Simulation summary

crystal & symmetry & theory & N(EF) including spin-orbit coupling [per eV per atom] \\
\hline
Hf2ZrIn3 & Cmmm & DFT-r2SCAN & 0.57 \\